We ran r2SCAN on the $\mathrm{Co_{Cu}}$ defect in Cu$_4$CsS$_3$ in P4/mmm (substituted fraction x = 1/16) and found that its lattice constant a is 3.939 Å, its lattice constant c is 9.752 Å, its mean distance from the doped site to its 4 nearest neighbours is 2.311 Å and its change in volume per atom is 0.184 %.